1. In3GaSe4 (space group P3m1), -1% biaxial strain in the (0001) plane: PET-OMAD-S+D3(BJ) (machine-learned potential) volume 25.9 Å^3/atom
2. Co₄Hf₄Si₇ (space group No. 139), +2% axial strain in the [001] direction: MACE-MPA-0 (machine-learned potential) volume 14.0 Å^3/atom